DFT results

PBE+D3(BJ) predicts that a P substitutional on O (next to 2 Al and 2 Lu) in lutetium aluminum oxide (LuAlO₃) (R32, #155) (x_P = 16.7%) has a net spin moment of the cell of 1 μB and a largest spin moment on one atom of 0.782 μB.

PBE+D3 predicts that a Pb substitutional on Al (site 1 of 3) in lithium copper aluminum oxide (LiCu₃Al₄O₈) (C2, #5) (1-in-8 replacement) has a net spin moment of the cell of 1 μB and a largest spin moment on one atom of 0.324 μB.

PBEsol predicts that a neutral Al vacancy in aluminum arsenide (AlAs) (Cmc2₁, #36) (-1% biaxial strain in the (101̄0) plane, 32-atom supercell) (remark: doubtful) has a net spin moment of the cell of 0.405 μB and a largest spin moment on one atom of 0.034 μB.

BLYP predicts that a Mn substitutional on Si (next to 1 Ge and 3 Si) in ordered Si₀.₅Ge₀.₅ (R3m, #160) (+2.4% (0001) biaxial strain ({111} of the parent cubic lattice), 25% Mn-doped) has a net spin moment of the cell of 3 μB and a largest spin moment on one atom of 3.229 μB.

PBE+D3(BJ) gives a neutral O vacancy in ferroelectric NNaO₂ (32-atom supercell) a net spin moment of the cell of 2 μB and a largest spin moment on one atom of 0.854 μB.

PBEsol gives a neutral Si vacancy (site 3 of 4) in SiO2 (P1) (24-atom cell) a net spin moment of the cell of 2 μB and a largest spin moment on one atom of 0.609 μB.

revPBE+D3(BJ) gives Cu substituting for Zn in MgZnSn2O6 (R3) (1 in 4) a net spin moment of the cell of 1 μB and a largest spin moment on one atom of 0.654 μB.

PBEsol gives a neutral P interstitial in In₄N₃P (P4̄3m, #215) (32-atom supercell) (remark: doubtful) a net spin moment of the cell of 0.180 μB and a largest spin moment on one atom of 0.010 μB.

HSE06 gives a Pb substitutional on In (site 1 of 2) in silver copper indium telluride (AgCuIn₂Te₄) (I4̄, #82) (1-in-8 replacement) (remark: doubtful) a net spin moment of the cell of 1 μB.

r²SCAN gives Cu substituting for Mn in MnHgSe2 (Cm) (1 in 8) (remark: doubtful: the moment doesn't fit the electron count, so bands are partly filled on this k-mesh) a net spin moment of the cell of 4.971 μB and a largest spin moment on one atom of 4.252 μB.

PBE gives a neutral Ge vacancy in GeO₆Si₂ (C2, #5) (36-atom supercell) a net spin moment of the cell of 4 μB and a largest spin moment on one atom of 0.538 μB.

r²SCAN predicts that N substituting for O (next to 2 Al and 2 Y) in YAlO3 (R32) (16.7% N) has a net spin moment of the cell of 1 μB.

PBEsol gives an Al substitutional on Si in ordered Ge₁.₅Si₁.₅N₄ (R3, #146) (1-in-6 replacement) (remark: doubtful) a net spin moment of the cell of 0.058 μB and a largest spin moment on one atom of 0.047 μB.

LDA gives a neutral Zn vacancy (site 2 of 3) in MgZn3O4 (P3m1) (32-atom cell) (remark: doubtful: the moment doesn't fit the electron count, so bands are partly filled on this k-mesh) a net spin moment of the cell of 1.75 μB and a largest spin moment on one atom of 0.310 μB.

PBE predicts that an O substitutional on N (site 1 of 2) in β-N₄Sn₃ (1-in-16 replacement) (remark: doubtful) has a net spin moment of the cell of 0.002 μB and a largest spin moment on one atom of 0.000 μB.

LDA predicts that a P substitutional on S in ordered SnS₀.₅Se₁.₅ (P3m1, #156) (1-in-4 replacement) (remark: doubtful) has a net spin moment of the cell of 0.003 μB and a largest spin moment on one atom of 0.000 μB.

PBEsol gives a neutral In vacancy in zinc cadmium indium oxide (ZnCdIn₄O₈) (F4̄3m, #216) (28-atom supercell) a net spin moment of the cell of 3 μB and a largest spin moment on one atom of 0.408 μB.

HSE06 predicts that a Sb substitutional on Se (site 1 of 3) in ordered SnS₁.₂₅Se₀.₇₅ (P1, #1) (1-in-6 replacement) (remark: doubtful) has a net spin moment of the cell of 0.000 μB and a largest spin moment on one atom of 0.000 μB.

PBE predicts that a Mn substitutional on Cu in chalcopyrite CuInS₂ (I4̄2d, #122) (1-in-8 replacement) (remark: doubtful: the moment doesn't fit the electron count, so bands are partly filled on this k-mesh) has a net spin moment of the cell of 4.666 μB and a largest spin moment on one atom of 3.856 μB.

PBE predicts that a Ge substitutional on Mn in calcium manganese oxide (CaMn₂O₄) (Fddd, #70) (1-in-8 replacement) has a net spin moment of the cell of 5 μB and a largest spin moment on one atom of 4.346 μB.

PBEsol predicts that a vanadium substitutional on W in ordered W₀.₅Mo₀.₅O₃ (P4cc, #103) (1-in-4 replacement) (remark: doubtful) has a net spin moment of the cell of 0.099 μB and a largest spin moment on one atom of 0.012 μB.

PBEsol predicts that a neutral O interstitial in barium manganese oxide (BaMnO₃) (Pm3̄m, #221) (40-atom supercell) has a net spin moment of the cell of 0.000 μB and a largest spin moment on one atom of 2.170 μB.

PBEsol predicts that a neutral Al vacancy in aluminum gallium nitride (AlGa₂N₃) (Imm2, #44) (30-atom supercell) has a net spin moment of the cell of 3 μB and a largest spin moment on one atom of 0.447 μB.

HSE06 gives a Bi substitutional on S (site 2 of 3) in MoS₃SeW (P3m1, #156) (x_Bi = 8.33%) (remark: doubtful: the k-mesh, or the interpolation on it, may be too coarse) a net spin moment of the cell of 0.000 μB and a largest spin moment on one atom of 0.000 μB.